[GGA-PBE] NdMn₂B₂ (neodymium manganese boride) (space group Fddd): enthalpy of formation = -0.2 eV atom⁻¹
[GGA-PBE] Mn-Co-Pt compound Mn₃Co₃Pt₂ (space group P4mm), -1% biaxial strain in the (001) plane (remark: not the ground state): lattice strain Δd/d_0 of the (001) planes = 1.210 %